First-principles data

compound, space group, system, functional, remark, ΔE_sub [eV]
WMo3S2Se6, Pm, "Ta substituting for Mo (site 2 of 3), 1 in 6", PET-OMat-S (machine-learned potential), doubtful: it includes the strain energy of another functional's geometry, -0.3
tetragonal ZrCo2Si2, "I4/mmm, no. 139", "Sc substitutional on Co (Sc_{Co}), substitution level 1/10", PBEsol, -, 2.0
1T-HfTe2, P-3m1, "Ta substituting for Hf, 1 in 9", SOGGA, doubtful: it includes the strain energy of another functional's geometry, 1.5
hexagonal Zr2S, "P63/mmc, no. 194", "Hf substitutional on Zr (Hf_{Zr}), substitution level 1/16", HSE06, -, 0.1
zircon-type bismuth vanadate, -, "Ag substitutional on Bi (Ag_{Bi}), substitution level 1/8", PBEsol, -, 5.6
hexagonal Ga4Nb5, "P63/mcm, no. 193", "In substitutional on Ga (In_{Ga}) (9-fold site), substitution level 1/16", HSE06, -, 1.1
tetragonal CoFeMn2N4, "I-4, no. 82", "Cu substitutional on Co (Cu_{Co}), substitution level 1/4", PET-OMat-S (machine-learned potential), -, 1.0
orthorhombic VCu3S2Te2, "Cmm2, no. 35", "Ag substitutional on Cu (Ag_{Cu}) (site 2 of 2), substitution level 1/12", PET-OMat-S (machine-learned potential), -, 0.3
triclinic ordered Ta1.6Nb0.4C, "P-1, no. 2", "Ti substitutional on Ta (Ti_{Ta}) (site 1 of 4), substitution level 1/16", r2SCAN, -, -0.2
tetragonal TlKTe2, "I4/mcm, no. 140", "Sb substitutional on Te (Sb_{Te}), substitution level 1/16", optPBE-vdW, doubtful: it includes the strain energy of another functional's geometry, 1.3
tetragonal Al5Pt, "I4/mcm, no. 140", "Au substitutional on Pt (Au_{Pt}), substitution level 1/4", MS1, -, 1.8
Ni2AgIn, P-6m2, "Cu substituting for Ag (site 2 of 3), 1 in 9", HSE06, -, 0.1